Relaxed structures from a DFT study of the aqueous cleavage of the Ge-O bond of Ge(OGeH3)2(OH)-OGeH3 (a cluster model of GeO2) by water; 3 further explicit waters

They can include metastable forms and fragments. Learned potentials proposed many of the starting structures.

The reactants' complex (4 Ge, 18 H and 8 O atoms, singlet), relaxed in B3LYP-D4 in a continuum of water:
30
pbc="F F F"
O -0.224 1.018 -2.376
Ge 0.123 1.182 -0.655
O -1.244 0.55 0.286
Ge -1.261 0.069 2.057
O 1.576 0.253 -0.233
Ge 2.827 0.657 1.042
O 0.39 2.896 -0.377
Ge -0.101 3.986 1.003
O 1.285 -2.392 -1.018
O -0.376 -1.619 -3
O -0.912 -3.39 0.378
O -2.432 -1.594 -1.081
H -0.278 0.069 -2.665
H -0.174 -0.996 2.257
H -2.679 -0.479 2.248
H -0.989 1.341 2.871
H 3.596 -0.66 1.204
H 3.694 1.792 0.479
H 2.072 1.074 2.311
H -1.598 3.765 1.265
H 0.765 3.61 2.214
H 0.21 5.388 0.465
H 1.439 -1.481 -0.676
H -0.172 -1.962 -3.883
H -1.869 -1.659 -1.881
H 0.306 -1.993 -2.378
H 0.58 -2.767 -0.44
H -0.913 -3.096 1.301
H -1.54 -2.779 -0.083
H -2.1 -0.784 -0.634

The products' complex (4 Ge, 18 H and 8 O atoms, singlet), relaxed in B3LYP-D4 in a continuum of water:
30
pbc="F F F"
O 1.638 1.786 0.926
Ge 0.449 0.733 1.682
O 0.773 -0.994 1.45
Ge 2.257 -1.966 1.917
O -1.153 1.024 0.988
Ge -2.796 0.46 1.586
O -0.986 0.769 -1.721
Ge -2.476 1.152 -2.705
O 1.686 1.385 -1.726
O 2.531 -1.272 -1.96
O -0.044 -1.778 -1.111
O 0.537 1.192 3.399
H 1.691 1.648 -0.065
H 2.449 -1.801 3.431
H 3.438 -1.406 1.11
H 1.876 -3.392 1.506
H -3.231 1.461 2.665
H -3.662 0.516 0.325
H -2.614 -0.961 2.137
H -3.049 2.48 -2.185
H -1.946 1.253 -4.141
H -3.467 -0.009 -2.529
H 2.087 0.492 -1.843
H 0.719 1.226 -1.849
H 3.105 -1.492 -1.209
H 1.626 -1.556 -1.675
H -0.445 -0.94 -1.437
H 0.16 -1.578 -0.171
H -1.117 0.926 -0.753
H -0.034 0.641 3.959

An intermediate (4 Ge, 18 H and 8 O atoms, singlet), relaxed in B3LYP-D4 in a continuum of water:
30
pbc="F F F"
O -1.48 -1.841 0.612
Ge 0.259 -0.549 1.05
O -0.963 0.732 1.3
Ge -0.567 2.304 2.156
O 0.661 -0.878 -0.656
Ge 0.97 -2.487 -1.462
O 1.738 0.4 1.521
Ge 3.045 0.991 0.426
O 0.275 1.156 -2.434
O 0.428 -1.817 2.315
O -2.881 -1.082 -1.522
O -2.136 1.479 -1.108
H -2.087 -1.918 1.364
H 0.378 3.127 1.27
H 0.035 1.974 3.528
H -1.952 2.96 2.276
H -0.31 -2.866 -2.218
H 1.326 -3.497 -0.363
H 2.144 -2.204 -2.409
H 4.039 1.687 1.372
H 2.45 1.99 -0.584
H 3.694 -0.208 -0.288
H 0.482 0.434 -1.79
H 0.932 1.843 -2.248
H -1.322 1.501 -1.663
H 1.224 -1.614 2.834
H -2.041 -1.566 -0.172
H -3.839 -1.189 -1.429
H -2.715 -0.103 -1.456
H -1.787 1.24 -0.219

An intermediate (4 Ge, 18 H and 8 O atoms, singlet), relaxed in B3LYP-D4 in a continuum of water:
30
pbc="F F F"
O -1.278 -1.798 0.601
Ge 0.133 -0.612 1.079
O -1.037 0.799 1.193
Ge -0.585 2.395 1.971
O 0.843 -0.855 -0.581
Ge 0.889 -2.422 -1.502
O 1.567 0.468 1.6
Ge 2.942 0.986 0.569
O 0.104 1.123 -2.256
O 0.387 -1.649 2.56
O -2.938 -1.262 -1.346
O -2.163 1.144 -1.051
H -1.755 -2.096 1.389
H 0.431 3.136 1.09
H -0.082 2.129 3.394
H -1.938 3.132 1.982
H -0.414 -2.566 -2.303
H 1.09 -3.571 -0.502
H 2.102 -2.256 -2.434
H 2.443 1.804 -0.637
H 3.758 -0.237 0.107
H 3.795 1.88 1.494
H 0.476 0.426 -1.649
H 0.636 1.916 -2.086
H -1.311 1.23 -1.616
H 1.128 -1.271 3.059
H -2.308 -1.549 -0.61
H -2.586 -1.665 -2.154
H -2.548 0.211 -1.272
H -1.779 1.03 -0.089

An intermediate (4 Ge, 18 H and 8 O atoms, singlet), relaxed in B3LYP-D4 in a continuum of water:
30
pbc="F F F"
O -1.624 2.114 -0.295
Ge -0.502 0.748 0.214
O 0.375 0.626 -1.349
Ge 2.177 0.377 -1.522
O 0.353 1.508 1.579
Ge 0.155 3.215 2.166
O 0.627 -0.926 0.815
Ge 1.575 -1.124 2.38
O 0.133 -3.012 -0.726
O -1.94 -0.294 0.557
O -3.402 -1.021 -1.652
O -0.87 -1.46 -2.733
H -1.147 2.767 -0.828
H 2.87 0.981 -0.294
H 2.44 -1.129 -1.664
H 2.515 1.138 -2.814
H 1.202 3.316 3.286
H -1.276 3.394 2.698
H 0.463 4.175 1.005
H 0.611 -0.814 3.529
H 2.006 -2.599 2.352
H 2.763 -0.162 2.298
H 0.498 -1.758 0.266
H -0.234 -2.533 -1.516
H -1.814 -1.343 -2.476
H -1.663 -1.128 0.967
H -2.953 -0.706 -0.83
H -3.846 -0.238 -2.011
H 0.936 -3.452 -1.044
H -0.43 -0.662 -2.358

An intermediate (4 Ge, 18 H and 8 O atoms, singlet), relaxed in B3LYP-D4 in a continuum of water:
30
pbc="F F F"
O -0.759 -0.358 2.552
Ge 0.041 -0.314 0.882
O 1.038 -0.164 -0.912
Ge 2.237 -1.392 -1.594
O 0.622 -1.998 0.794
Ge 0.525 -3.253 2.103
O -1.461 0.092 -0.014
Ge -1.921 -0.503 -1.677
O 1.169 1.004 1.41
O 0.329 3.4 0.239
O 0.983 2.19 -2.094
O -2.337 2.631 0.438
H -1.607 -0.824 2.518
H 2.813 -0.657 -2.815
H 3.289 -1.648 -0.512
H 1.428 -2.63 -1.983
H -0.954 -3.522 2.426
H 1.301 -2.751 3.332
H 1.2 -4.473 1.458
H -1.343 -1.912 -1.861
H -3.457 -0.503 -1.632
H -1.387 0.493 -2.717
H 1.011 1.183 2.352
H 1.032 0.728 -1.38
H -0.644 3.259 0.325
H 0.705 2.62 0.708
H 0.22 2.189 -2.692
H 0.703 2.743 -1.315
H -2.081 1.681 0.328
H -2.698 2.692 1.335
